DFT results

Q: What does r2SCAN+rVV10 give for SrO-terminated tetragonal SrTiO3(001), hydroxylated and reconstructed, with bridging OH (two Sr each) and lattice OH, plus 5.0 adsorbed HCl per nm² (cell area 1.21 nm²) (remark: a rebuilt layer, which a real surface needn't reach; from a provisional projection)?
A: The mean Cl-Sr ICOHP for added Cl bonded to 3 Sr is -0.99 eV and the average covalent bond order ICOBI between Cl and Sr for newly added Cl bonded to 3 Sr is 0.14.